According to ωB97M-V/SMD//B3LYP-D4, the second saddle point along the reaction path for In–O bond rupture by H3PO4 in water-solvated InF2(H2O)-OIn(OH)2(H2O) (cluster model for In2O3) (3 further explicit waters, etchant at 1 mol/L, a path on which the metal first binds the new group; at this point: In-O breaks and H transfer) has an In–O(leaving group) Wiberg bond index of 0.20, an IAO partial charge of the central In of 1.60 e and a partial charge on the leaving oxygen from intrinsic atomic orbital analysis of -0.76 e.
According to ωB97M-V/SMD//B3LYP-D4, the second transition state in the aqueous cleavage of the In-O bond of In(OH)2(H2O)-OGa(OH)2(H2O) (a cluster model of an oxide of In, Ga, Zn or Sn, such as IGZO or ITO) by H3PO4 (3 further explicit waters, etchant at 1 mol/L, a path on which the metal first binds the new group; at this point: In-O breaks) has an In–O(leaving group) Wiberg bond index of 0.11, an IAO partial charge of the central In of 1.59 e and a partial charge on the leaving oxygen from intrinsic atomic orbital analysis of -0.86 e.